Simulation summary

Bi2TaSbO8 in Cm, #8, +0.75% equibiaxial strain in (010); PBEsol; orientationally averaged effective hole mass (harmonic average): 1.477 m0; energy difference ΔE with respect to the unstrained lattice: 0.359 meV per atom; ⟨σ∥⟩ (tension positive): 0.807 GPa
InGaO3 in R3c, #161, +3% equibiaxial strain in (11-20); PW91 (remark: doubtful); orientationally averaged effective hole mass (harmonic average): 1.507 m0
NaIO2F2 in Cmcm, #63; LAK (remark: doubtful); orientationally averaged effective hole mass (harmonic average): 1.857 m0
AlNbO4 in P-4m2, on the lattice of ScNbO4; rSCAN; orientationally averaged effective hole mass (harmonic average): 1.040 m0
SnSi2O6 in C222, at 2 GPa; PBEsol (remark: doubtful); orientationally averaged effective hole mass (harmonic average): 1.791 m0
Ba2SnTi3O9 in P4/mmm, #123; PBEsol; orientationally averaged effective hole mass (harmonic average): 1.194 m0
SnSSe, two-dimensional (2D) nanosheet, uniaxial strain of +2.25% in the sheet plane, transverse to the shortest primitive vector; rev-vdW-DF2; orientationally averaged effective hole mass (harmonic average): 0.380 m0; energy difference ΔE with respect to the unstrained lattice: 3.795 meV per atom; 2D uniaxial stress σ (positive in tension): 1.278 N/m
SrPbTi2O6 in Pmm2, #25; WC (remark: doubtful); orientationally averaged effective hole mass (harmonic average): 1.433 m0